DFT results

At the r2SCAN meta-GGA level, La2ScIn3Te6 (#8) shows a volume of 36.0 A^3/atom.
According to r2SCAN meta-GGA, Sc2LiGa (I4/mmm) has a volume of 19.1 A^3/atom.